SrGdCrO4 (space group I4mm) was studied in r²SCAN+U shifted to the HSE06 gap, where its refractive index at 589 nm (across c) equals 2.09 and its refractive index at 589 nm (along c) equals 2.14.
CsCuCdO2 (space group P2/c) was studied in r²SCAN shifted to the HSE06 gap, where its refractive index at 589 nm (nearly perpendicular to the bc plane) equals 2.01, its refractive index at 589 nm (along b) equals 2.07 and its refractive index at 589 nm (at 6° from c) equals 2.19.
RbAcSnS₃ (space group P2₁/m, No. 11) was studied in r²SCAN+rVV10 shifted to the HSE06 gap, where its refractive index at 589 nm (nearly perpendicular to the bc plane) equals 2.22, its refractive index at 589 nm (at 6° from c) equals 2.29 and its refractive index at 589 nm (along b) equals 3.01.
Within r²SCAN+rVV10 shifted to the HSE06 gap, SmTbGeCl₂ (space group P3m1, No. 156) is found to have a refractive index at 589 nm (across c) of 1.68 and a refractive index at 589 nm (along c) of 3.15.
Within r²SCAN shifted to the HSE06 gap, YWB₄ (space group Pbam, No. 55) is found to have a refractive index at 589 nm (along a) of 3.51, a refractive index at 589 nm (along b) of 4.05 and a refractive index at 589 nm (along c) of 3.76.
K₄OIBr (space group I4mm, No. 107) was studied in r²SCAN+rVV10 shifted to the HSE06 gap, where its refractive index at 589 nm (across c) equals 1.70 and its refractive index at 589 nm (along c) equals 1.71.
Within r²SCAN+rVV10 shifted to the HSE06 gap, Sr₂SnSe₄ (space group P2₁/c, No. 14) is found to have a refractive index at 589 nm (along a) of 2.61, a refractive index at 589 nm (along b) of 2.89 and a refractive index at 589 nm (perpendicular to the ab plane) of 2.98.
K2BeSiSe4 (space group Fddd) was studied in r²SCAN+rVV10 shifted to the HSE06 gap, where its refractive index at 589 nm (along a) equals 2.23, its refractive index at 589 nm (along b) equals 2.13 and its refractive index at 589 nm (along c) equals 2.10.
Within r²SCAN shifted to the HSE06 gap, tondiite (Cu₃Mg(OH)₆Cl₂) is found to have a refractive index at 589 nm (across c) of 1.84 and a refractive index at 589 nm (along c) of 1.73.
Within r²SCAN shifted to the HSE06 gap, KNa2Tl3F6 (space group C2/m) is found to have a refractive index at 589 nm (at 32° from c) of 1.78, a refractive index at 589 nm (at 48° from a) of 1.96 and a refractive index at 589 nm (along b) of 1.96.
Within r²SCAN+U+rVV10 shifted to the HSE06 gap, Mn₃F₈·12H₂O (space group P1̄, No. 2) is found to have a refractive index at 589 nm (at 32° from a) of 1.43, a refractive index at 589 nm (at 24° from b) of 1.51 and a refractive index at 589 nm (at 31° from c) of 1.55.
Within r²SCAN shifted to the HSE06 gap, Li2CuPa2S6 (space group C2/m) is found to have a refractive index at 589 nm (perpendicular to the ab plane) of 2.55, a refractive index at 589 nm (along b) of 2.63 and a refractive index at 589 nm (along a) of 3.30.
Within r²SCAN shifted to the HSE06 gap, Na₃Er₃ZrS₈ (space group R3̄m, No. 166) is found to have a refractive index at 589 nm (across c) of 2.51 and a refractive index at 589 nm (along c) of 2.28.
Within r²SCAN+rVV10 shifted to the HSE06 gap, C26H34N4O6S2 (space group P-1) is found to have a refractive index at 589 nm (at 11° from c) of 1.54, a refractive index at 589 nm (at 31° from a) of 1.82 and a refractive index at 589 nm (at 59° from b) of 2.00.
Within r²SCAN+U shifted to the HSE06 gap, NbV₃(PO₄)₆ (space group P1, No. 1) is found to have a refractive index at 589 nm (at 40° from a) of 2.20, a refractive index at 589 nm (at 50° from a) of 2.29 and a refractive index at 589 nm (at 37° from b) of 3.36.
Within r²SCAN shifted to the HSE06 gap, magnesium ultraphosphate (space group P2₁/c, No. 14) is found to have a refractive index at 589 nm (along b) of 1.53, a refractive index at 589 nm (nearly perpendicular to the ab plane) of 1.55 and a refractive index at 589 nm (at 5° from a) of 1.57.
Within r²SCAN+rVV10 shifted to the HSE06 gap, Ga₂SnBr₆ (space group R3, No. 146) is found to have a refractive index at 589 nm (across c) of 2.18 and a refractive index at 589 nm (along c) of 2.24.
Li₃Y₃TiS₈ (space group R3̄m, No. 166) was studied in r²SCAN shifted to the HSE06 gap, where its refractive index at 589 nm (across c) equals 2.86 and its refractive index at 589 nm (along c) equals 2.59.
LiMgPSe₄ (space group I4̄, No. 82) was studied in r²SCAN+rVV10 shifted to the HSE06 gap, where its refractive index at 589 nm (across c) equals 2.39 and its refractive index at 589 nm (along c) equals 2.27.
Cd2Ge2As3P (space group C2) was studied in r²SCAN+rVV10 shifted to the HSE06 gap, where its refractive index at 589 nm (at 13° from c) equals 4.51, its refractive index at 589 nm (along b) equals 4.51 and its refractive index at 589 nm (at 14° from a) equals 4.80.
RbKFe₂Cl₈ (space group C2/m, No. 12) was studied in r²SCAN+U+rVV10 shifted to the HSE06 gap, where its refractive index at 589 nm (along a) equals 1.72, its refractive index at 589 nm (along b) equals 1.74 and its refractive index at 589 nm (along c) equals 1.77.
Within r²SCAN+U shifted to the HSE06 gap, Cs2UI5Br (space group Cm) is found to have a refractive index at 589 nm (perpendicular to the bc plane) of 1.95, a refractive index at 589 nm (along c) of 1.97 and a refractive index at 589 nm (along b) of 1.97.
Rb₃Sc₃USe₈ (space group R3̄m, No. 166) was studied in r²SCAN+rVV10 shifted to the HSE06 gap, where its refractive index at 589 nm (across c) equals 2.72 and its refractive index at 589 nm (along c) equals 2.23.
Np(P₂S₆)₂ (space group I4₁/a, No. 88) was studied in r²SCAN shifted to the HSE06 gap, where its refractive index at 589 nm (across c) equals 2.39 and its refractive index at 589 nm (along c) equals 2.69.
Na4Cd3PuO8 (space group R-3m) was studied in r²SCAN shifted to the HSE06 gap, where its refractive index at 589 nm (across c) equals 2.22 and its refractive index at 589 nm (along c) equals 2.02.
CaMg₁₄FeO₁₆ (space group P4/mmm, No. 123) was studied in r²SCAN+U shifted to the HSE06 gap, where its refractive index at 589 nm (across c) equals 1.77 and its refractive index at 589 nm (along c) equals 1.79.
Within r²SCAN shifted to the HSE06 gap, Hg3ZrSe2F6 (space group P-3m1) is found to have a refractive index at 589 nm (across c) of 2.13 and a refractive index at 589 nm (along c) of 2.02.
Within r²SCAN shifted to the HSE06 gap+SOC, actinium(III) iodide (space group P6₃/m, No. 176) is found to have a refractive index at 589 nm (across c) of 2.25 and a refractive index at 589 nm (along c) of 2.29.
chalcopyrite silver selenogallate was studied in r²SCAN+rVV10 shifted to the HSE06 gap, where its refractive index at 589 nm (across c) equals 3.02 and its refractive index at 589 nm (along c) equals 2.88. Experiment gives AgGaSe2 (I-42d) a refractive index of 2.5939 (single crystal, at 10000 nm, in the basal plane) and a refractive index of 2.581 (chalcopyrite, single crystal, at 5300 nm, along c).
Within r²SCAN shifted to the HSE06 gap, CuRuF₇ (space group Imma, No. 74) is found to have a refractive index at 589 nm (along a) of 1.77, a refractive index at 589 nm (along b) of 1.84 and a refractive index at 589 nm (along c) of 1.78.
Within r²SCAN+rVV10 shifted to the HSE06 gap, C₉H₅O₅Re (space group P1̄, No. 2) is found to have a refractive index at 589 nm (at 42° from a) of 1.91, a refractive index at 589 nm (at 43° from c) of 1.94 and a refractive index at 589 nm (at 32° from b) of 1.99.
barium tetrahydroaluminate (space group R3̄m, No. 166) was studied in r²SCAN shifted to the HSE06 gap, where its refractive index at 589 nm (across c) equals 1.84 and its refractive index at 589 nm (along c) equals 1.85.